Calculated properties

Ir4Sr5As4Br2F4(001) slab [I4/mmm] by r²SCAN+rVV10 -> γ_surf 0.20 J/m2